r2SCAN+rVV10 run on aminated monoclinic HfO2(001) with 3.8 × 10¹⁴ cm⁻² bridging NH2 and 3.8 × 10¹⁴ cm⁻² bridging OH, reaction MoO2Cl2 → MoO2Cl* + Cl*, simulation cell cross-section 1.06 nm² (remark: not checked against measurements; the slab has a lower form) finished: reaction energy with the products still adsorbed, referenced to the separated reactants = -1.41 eV
r2SCAN+rVV10 run on bare TiN(100), reaction MoO2(acac)2 → MoO2(acac)* + acac* (MoO2(acac)2 = bis(acetylacetonato)dioxomolybdenum), 1.78 nm² cell (remark: the saddle may be that of another motion) finished: Mo-O interatomic distance at the TS geometry (shorter of two bonds broken in the reaction) = 3.97 Å, longer of the two scissile Mo–O bond lengths in the TS geometry = 4.92 Å, lower limit on the imaginary-mode wavenumber at the TS = 85 1/cm
rev-vdW-DF2//r2SCAN+rVV10 run on pristine W(110), reaction HfCl4 → HfCl3* + Cl* at a full inhibitor layer of (3-aminopropyl)triethoxysilane (bound by APTES → SiC7H18NO2* + C2H5O*; 1.3 per nm²), simulation cell cross-section 1.48 nm² (remark: not checked against measurements; the inhibitors move aside, over an unknown barrier; the reference layer relaxed to a lower form) finished: reaction energy with the products still adsorbed, referenced to the separated reactants = -1.24 eV
transition-state theory on r2SCAN+rVV10 run on Si(100)-(2×1):Cl with one Cl per dimer atom, reaction Ru(PhEt)(Et-chd) → Ru(PhEt)* + Et-chd (Ru(PhEt)(Et-chd) = (1-ethyl-1,4-cyclohexadiene)(ethylbenzene)ruthenium), 1.18 nm² supercell, gas pressure 10 Pa (remark: this method missed its lab check on sticking probabilities; a lower path may exist; a spin crossing wasn't calculated; an electron probably moves on adsorption; crowded by its periodic images) finished: Arrhenius activation energy for reaction from the adsorbed state (250 °C) = 1.90 eV, log10 of the prefactor of the reaction from the adsorbed state in s⁻¹ at 250 °C = 13.9, log10 of the rate constant from the adsorbed state in s⁻¹ at 250 °C = -4.4
r2SCAN+rVV10 run on bare Ru(0001), reaction Ru(EtCp)2 → C14H17Ru* + H* (by C-H scission; Ru(EtCp)2 = bis(ethylcyclopentadienyl)ruthenium) at a full inhibitor layer of (3-aminopropyl)triethoxysilane (bound by APTES → SiC9H22NO3* + ½ H2; 1.3 per nm²), 1.57 nm² cell (remark: the inhibitors move aside, over an unknown barrier) finished: d(C–H) of the reacting pair at the TS = 1.50 Å, d(H–Ru) of the reacting pair at the TS = 1.68 Å, d(C–Ru) of the reacting pair at the TS = 2.10 Å
optB88-vdW//r2SCAN+rVV10 run on bare c-TaN(100) (distorted), reaction Si(nPr)(OMe)3 → C6H15O3Si* + H* (by C-H scission, on the surface's metal atoms; Si(nPr)(OMe)3 = trimethoxy(propyl)silane), simulation cell cross-section 1.54 nm² (remark: r2SCAN+rVV10 missed its lab check on barriers; a structure isn't fully relaxed; its electronic state is in doubt; the ideal slab's distortion is peculiar to this cell) finished: transition-state energy relative to the adsorbed state = 1.34 eV, saddle-point energy relative to the isolated reactants = -1.69 eV
transition-state theory on HSE06-D3(BJ)//r2SCAN+rVV10 run on amorphous SiO2 with 4.1 OH per nm², MoCl5 adsorbed on a full inhibitor layer of phenol (bound by phenol + OH* → C6H5O* + H2O; 4.1 per nm²), less one molecule per cell,, 1.45 nm² cell, gas at 10 Pa (remark: not checked against measurements; one patch of a glass that a learned potential made; the slab has a lower form; with estimated vibrations) finished: log10 of the equilibrium fractional coverage by the intact molecule at 400 °C, ignoring reactions = -7.5
transition-state theory on optB88-vdW//r2SCAN+rVV10 run on Cu2O(100) slab with 5.6 bridge-bonded OH per nm² (native Cu oxide model), reaction O-[C6H11]* + HfCl4 → O-HfCl3* + [C6H11]Cl at a full inhibitor layer of 3-hexyne (bound by hexyne + H* → C6H11*; 2.8 per nm²), 1.43 nm² supercell, gas pressure 10 Pa (remark: not checked against measurements; a higher saddle may lie on the way; an unconfirmed saddle; with estimated vibrations) finished: log10 of the rate constant from the adsorbed state in s⁻¹ at 250 °C = -16.6
transition-state theory on r2SCAN+rVV10 run on hydroxylated hexagonal La2O3(0001) slab with a surface OH concentration of 10.0 nm⁻², tetrakis(dimethylamido)hafnium adsorbed on a full inhibitor layer of aniline (bound by aniline + OH* → C6H6N* + H2O; 3.3 per nm²), 1.20 nm² supercell, gas pressure 10 Pa (remark: not checked against measurements; the slab has a lower form; the surface has many forms, and lower ones may exist; with estimated vibrations) finished: log10 of the equilibrium fractional coverage by the intact molecule at 250 °C, ignoring reactions = -8.5
transition-state theory on rev-vdW-DF2//r2SCAN+rVV10 run on OH-terminated wz-CoO(0001), 5.7 bridge-bonded OH per nm², a model for cobalt's native oxide, HfCl4 adsorbed on a full inhibitor layer of butylphosphonic acid (bound by BuPO3H2 → PC4H10O3* + H*; 2.8 per nm²), 1.40 nm² supercell, gas pressure 10 Pa (remark: not checked against measurements; it binds more strongly between the inhibitors; this method nearly closes the oxide's gap; with estimated vibrations) finished: log10 of the equilibrium fractional coverage by the intact molecule at 250 °C, ignoring reactions = -1.5
transition-state theory on rev-vdW-DF2//r2SCAN+rVV10 run on bare Mo(110), reaction Al(iBu)3 → Al(iBu)2* + iBu* (Al(iBu)3 = triisobutylaluminium) at a full inhibitor layer of aniline (bound by aniline → C6H6N* + ½ H2; 2.6 per nm²), less one molecule per cell,, 1.54 nm² cell, gas at 10 Pa (remark: not checked against measurements; with estimated vibrations) finished: Arrhenius activation energy for reaction from the adsorbed state (250 °C) = 0.29 eV, log10 of the rate constant from the adsorbed state in s⁻¹ at 250 °C = 9.1, log10(k_rev/s⁻¹) at 250 °C = 8.0, log10 of the forward turnover frequency in s⁻¹ at 250 °C, neglecting the reverse reaction = 4.2
transition-state theory on optB88-vdW//r2SCAN+rVV10 run on hydroxylated rutile SnO2(110) carrying 4.7 terminal OH per nm² and 4.7 bridging OH per nm², reaction O-H* + MoCl5 → O-MoCl4* + HCl, 1.29 nm² supercell, gas pressure 10 Pa (remark: r2SCAN+rVV10 missed its lab check on sticking probabilities; other bonds change too; sensitive to the slab's thickness; the saddle may be that of another motion) finished: log10(k_rev/s⁻¹) at 250 °C = 9.7, log10 of the fraction of impinging molecules that react at 250 °C = 0.0